First-principles data

Within r2SCAN+rVV10, NH2 adsorbed on fluorinated wurtzite ZnO(0001), with 5.6 bridging F per nm² (coverage 0.92 per nm², intact) (remark: the gap nearly closes, so it's sensitive to the cell and method; the slab has an unscreened polarization field) is found to have a shortest N-Zn bond length between adsorbate and surface of 2.04 angstrom and a largest change in nitrogen-hydrogen bond length on adsorption of -0.006 angstrom.